First-principles data

gaseous ZnCl2(PH3), name: dichloro(phosphine)zinc / binary-encounter-Bethe (BEB) theory on Hartree-Fock orbitals with an ωB97M-V threshold (remark: this method missed its lab check) / total electron ionization (EI) cross-section maximum 13.4 Å²
gaseous SiMe2(NMe2)2, name: bis(dimethylamino)dimethylsilane / binary-encounter-Bethe (BEB) theory on Hartree-Fock orbitals with an ωB97M-V threshold (remark: this method missed its lab check) / total electron ionization (EI) cross-section maximum 24.3 Å²
gaseous SeHF, name: fluorohydridoselenium / binary-encounter-Bethe (BEB) theory on G0W0 levels//ωB97X-D3(BJ) (remark: this method missed its lab check) / total electron ionization (EI) cross-section maximum 5.44 Å²
gaseous TiH3, name: titanium trihydride / binary-encounter-Bethe (BEB) theory on Hartree-Fock orbitals with an ωB97M-V threshold (remark: not checked against measurements) / total electron ionization (EI) cross-section maximum 5.43 Å² / incident electron energy at maximum ionization cross section 63 eV
gaseous AlClBr, name: bromochloroaluminium / binary-encounter-Bethe (BEB) theory on G0W0 levels//ωB97X-D3(BJ) (remark: this method missed its lab check) / total electron ionization (EI) cross-section maximum 10.9 Å²
gaseous PCl2(NCO), name: dichloro(isocyanato)phosphine / binary-encounter-Bethe (BEB) theory on Hartree-Fock orbitals with an ωB97M-V threshold (remark: this method missed its lab check) / total electron ionization (EI) cross-section maximum 12.5 Å²
gaseous AlBr2I, name: dibromoiodoaluminium / binary-encounter-Bethe (BEB) theory on Hartree-Fock orbitals with an ωB97M-V threshold (remark: this method missed its lab check) / total electron ionization (EI) cross-section maximum 15.2 Å²
gaseous B(SiH3)2, name: bis(silyl)boron / binary-encounter-Bethe (BEB) theory on Hartree-Fock orbitals with an ωB97M-V threshold (remark: this method missed its lab check) / total electron ionization (EI) cross-section maximum 11.1 Å²
gaseous Sn(OtBu)3, name: tris(tert-butoxo)tin / binary-encounter-Bethe (BEB) theory on Hartree-Fock orbitals with an ωB97M-V threshold (remark: this method missed its lab check) / total electron ionization (EI) cross-section maximum 38.5 Å²
gaseous LuH, name: lutetium monohydride / binary-encounter-Bethe (BEB) theory on G0W0 levels//ωB97X-D3(BJ) (remark: not checked against measurements) / total electron ionization (EI) cross-section maximum 6.45 Å² / incident electron energy at maximum ionization cross section 56 eV
gaseous Sb(CF3)Cl2, name: dichloro(trifluoromethyl)antimony / binary-encounter-Bethe (BEB) theory on G0W0 levels//ωB97X-D3(BJ) (remark: this method missed its lab check) / total electron ionization (EI) cross-section maximum 15.3 Å²
gaseous ZrI4, name: zirconium tetraiodide / binary-encounter-Bethe (BEB) theory on G0W0 levels//ωB97X-D3(BJ) (remark: not checked against measurements) / total electron ionization (EI) cross-section maximum 26.6 Å² / incident electron energy at maximum ionization cross section 54 eV
gaseous SiCl(NMe2), name: chloro(dimethylamido)silicon / binary-encounter-Bethe (BEB) theory on G0W0 levels//ωB97X-D3(BJ) (remark: this method missed its lab check) / total electron ionization (EI) cross-section maximum 15.3 Å²
gaseous CH2=NH, name: methanimine / binary-encounter-Bethe (BEB) theory on G0W0 levels//ωB97X-D3(BJ) (remark: this method missed its lab check) / total electron ionization (EI) cross-section maximum 4.87 Å²
gaseous SiHFBr2, name: dibromofluorosilane / binary-encounter-Bethe (BEB) theory on Hartree-Fock orbitals with an ωB97M-V threshold (remark: this method missed its lab check) / total electron ionization (EI) cross-section maximum 11.0 Å²
gaseous GeMe3(dmae), name: (2-dimethylaminoethoxy)trimethylgermane / binary-encounter-Bethe (BEB) theory on G0W0 levels//ωB97X-D3(BJ) (remark: this method missed its lab check) / total electron ionization (EI) cross-section maximum 29.4 Å²